| formula | system | method | remark | shortest bond length Rh-Rh [Å] | longest bond length Rh-Rh [Å] | bond length Rh-C (to the adsorbate) [Å] | bond length Rh-Co (to the adsorbate) [Å] |
|---|---|---|---|---|---|---|---|
| bare Rh(111) | surface Rh atom (bonded to 9 Rh, and to C and Co of the adsorbate; 0.2 Å above the adsorbate-free surface's top heavy atom; one of 2 alike) beside intact adsorbed CoCp2, coverage 1.01 per nm² | r2SCAN+rVV10 | partly dissociated, with a bond stretched by over 18%; includes a rearrangement of the slab | 2.64 | 2.80 | 2.23 | 2.54 |